Calculated properties

tantalum(IV) carbide (space group Fm3̄m), isolated 1.16 nm thick (111) slab, thickness 9 atomic layers, two Ta-terminated surfaces, T = 300 K, I ∥ [12̄1] by RPBE on rescaled r2SCAN geometries (remark: not checked against measurements) => ballistic conductance per width (Fermi level shifted by -0.2 eV) 7.38 G₀/nm, ballistic conductance per width (Fermi level shifted by -0.1 eV) 5.49 G₀/nm, ballistic conductance per width (Fermi level shifted by +0.1 eV) 8.12 G₀/nm, ballistic conductance per width (Fermi level shifted by +0.2 eV) 8.98 G₀/nm
Al(CH₃)₂ adsorbed on the F-precovered (11.9 nm⁻²), Al/Rh-terminated RhAl(110) surface, supercell area of 1.01 nm² by r2SCAN+rVV10//rev-vdW-DF2 (remark: the same calculation in rev-vdW-DF2 missed its lab check on clean surfaces; the surface itself rearranges; the layer rearranges into a lower form than its reference; an adsorbed state may be short-lived; the layer has a lower arrangement that the search missed; may include a further rebuilding of the surface) => formation energy (against Al(s), CH4(g) and H2(g)) -1.46 eV
iridium (space group Fm3̄m), Sb_Ir at the 60° 1/2⟨110⟩ dislocation, Burgers vector b = 1/2⟨110⟩, ξ = ⟨110⟩, glide on (111), linear defect density of 1 per 8.1 Å by DFT-PBEsol => distance of its best site from the core's centre 3.5 Å
3C-carborundum, B replacing C adjacent to a H interstitial, 3C polytype, charge +1, spin 1/2, about C2v symmetry, nucleus: C with 4 Si at 1.87 to 1.89 Å, 3.12 Å from the atom with the most spin, mean of 4 alike by r2SCAN on HSE06 geometries (remark: probably depends on the cell's size; in a test radical the isotropic part was over 25% off the all-electron value) => isotropic ¹³C hyperfine coupling a 3.61 MHz, axial ¹³C hyperfine coupling b (A∥ = a + 2b) 2.75 MHz
SOCl₂ on clean monoclinic HfO₂(1̄11), 0.76 intact molecules per nm² by r2SCAN+rVV10 (remark: partly dissociated, with a bond stretched by over 18%; at best metastable, as a reacted form is lower in r2SCAN+rVV10) => deformation energy of the surface 1.96 eV, deformation energy of the adsorbate 2.03 eV, interaction energy of the deformed adsorbate and surface -6.14 eV, nonlocal dispersion term of the adsorption energy -0.48 eV, zero-point energy change on adsorption 0.05 eV, highest harmonic wavenumber of the adsorbate 1148 cm-1
activated complex in the gas-phase protolytic reaction between Ti(NH₂)Cl₃ and NH₃ that yields Ti(NH₂)₂Cl₂ and HCl, on the singlet potential energy surface by ωB97X-D3(BJ) => H-Cl distance (forming bond) 1.48 Å, H-Cl Mayer bond order (forming bond) 0.63
a-InGaO (In:Ga = 1:5), Ga atom (bonded to 4 O and 1 H; to 5 O without the defect; 1.78 Å from the defect) at an O vacancy holding one H (charge +1; as H on metal; the missing O was bonded to 3 Ga; nearest metals Ga at 1.7 Å, Ga at 2.1 Å, Ga at 2.2 Å, Ga at 3.4 Å and Ga at 3.6 Å) by LAK on r2SCAN geometries (remark: such values missed their lab check; a learned potential made the glass; the structure isn't a minimum in HSE06; the sign means little, as η is near 1) => quadrupole coupling C_Q of ⁷¹Ga 30.8 MHz
Al(CH₃)₂Cl* → Al(CH₃)₂* + Cl* on RuAl(100), Al-terminated, 1.9 PF₃ nm⁻² precoverage, supercell area of 1.07 nm² by RPBE//rev-vdW-DF2 (remark: an adsorbed state may be short-lived) => activation barrier from the adsorbed reactant 0.41 eV
Si-Cl cleavage reaction between the OH⁻ anion and halogen-etched silicon in aqueous media (cluster model: Si(SiH₃)₃-Cl), 1 extra explicit H2O, etchant concentration 1 mol/L, direct, adduct-free by DLPNO-CCSD(T)/CBS//B3LYP-D4 plus ωB97M-V/SMD solvation (remark: this method missed its lab check; the change with temperature is unreliable; rough, as its top isn't a saddle; with so few waters the barrier may be far off) => log10 of the Eyring rate per bond in s⁻¹ (80 °C, 1 mol/L of etchant) 6.8
a-InZnO (In:Zn = 2:1), In atom (with a share of the trapped electrons; neighbours O at 2.10, 2.12, 2.15 and 2.16 Å; nearest metal In at 2.80 Å; 2.28 Å from the defect) at an O vacancy (charge 0; the missing O was bonded to 3 In; nearest metals In at 1.7 Å, In at 2.3 Å, In at 2.5 Å, In at 3.0 Å and In at 3.2 Å) by LAK on r2SCAN geometries (remark: such values missed their lab check, which had only other elements; a learned potential made the glass; the structure isn't a minimum in HSE06; the sign means little, as η is near 1) => quadrupole coupling C_Q of ¹¹⁵In -107 MHz, field-gradient asymmetry η 0.88
pseudomorphic Al₀.₂₅Ga₀.₇₅N/GaN(0001), Ga atom (bonded to 3 N at 1.95 to 2.00 Å; 1.9 Å from the defect's centre; 3.5 Å into the GaN from the interface at the Ga face (0001) of GaN) at an N vacancy (charge 0; spin moment 1 μB; 4.2 Å into the GaN from the interface at the Ga face (0001) of GaN) in a stack by PBEsol ΔSCF on HSE06 geometries (remark: atoms' shifts narrowly missed their lab check; one small model of the interface; the alloy is an ordered stand-in; the mean of any spin-split line) => core-level Ga 2p binding-energy shift (relative to the same atom without the defect) -0.23 eV
loss of F from RhF₆* giving RhF₅* + F* on Si-terminated MnP-type RhSi(011), axes b < a < c, pre-dosed with 12.6 Si per nm², supercell area of 1.58 nm² by rev-vdW-DF2 (remark: this method missed its lab check on clean surfaces' barriers; the surface itself rearranges; the layer rearranges into a higher form than its reference, and a lower one may exist; the search may have missed a lower arrangement of the layer; no saddle was found on the path; further bonds break past the saddle) => energy of the proposed path's top relative to the gas-phase reactant -7.79 eV
Si₂₇C₁₈O₄₅H₅₄ model of porous organosilicate glass (SiCOH) with two methyls for every three silicon atoms, reaction Si-O + CH3OH → Si-OCH3 + H-O of one molecule with one Si-O bond, initial state with the molecule next to one representative site: d(Si–O) = 1.61 Å, ∠Si–O–Si = 143°, attacked Si neighbors 4 O, leaving O neighbors 2 Si by r2SCAN+rVV10 (remark: the glass is a bond-switching model) => distance from the attacked Si to the leaving O 1.60 Å, distance from the attacked Si to the molecule's O 3.54 Å, distance from the molecule's O to the transferred H 0.97 Å, distance from the leaving O to the transferred H 3.12 Å
layered hexagonal AlN co-doped with 4.17 cat% Mg and 4.17 cat% Ge, held flat, fully relaxed, single Al₄₄Mg₂Ge₂N₄₈ SQS by DFT (LDA) (remark: not checked against measurements) => energy relative to the wurtzite phase 192.0 meV per formula unit
the first transition state in the aqueous cleavage of the Hf-N bond of HfF3-NHHf(OH)3 (a cluster model of the oxidised surface of a nitride of Hf) by HCl, 3 further explicit waters, etchant at 1 mol/L, its parts already together, a path on which the metal first binds the new group; at this point: Hf-Cl forms by ωB97M-V/SMD//B3LYP-D4 => Hf-N Wiberg bond order (bond to the leaving group) 0.44, intrinsic atomic orbital charge on the central Hf 1.86 e, intrinsic atomic orbital charge on the leaving N -0.98 e, Hf-Cl Wiberg bond order (forming bond) 0.11
interstitial H in non-crystalline In-Ti oxide of metal ratio In:Ti = 5:1, site-averaged value by DD-PBE0 (remark: a learned potential made the glass; not checked against measurements; some of its traps are shallow in r2SCAN, and may ionise in a larger cell) => energy as a hydroxyl beside two trapped electrons less that as a hydride (charge -1) -0.65 eV